Computed values

Crystal, Case, Theory, Remark, "Ta 4f7/2 CLS in the initial-state approximation, relative to Ta bonded to 5 Cl in an isolated TaCl5 molecule [eV]"
bare (100)-oriented silicon surface with asymmetric dimers in a primitive (2×2) pattern, "Ta atom (in Cl4Ta; bonded to 4 Cl, and to Si of the surface) of reacted TaCl5 (split into Cl4Ta (on Si) and Cl (on Si)), adsorbate coverage of 0.85 per nm²", r²SCAN ΔSCF on r²SCAN+rVV10 geometries, not checked against measurements; other products may be lower; less sure for a transition metal in a compound, -0.80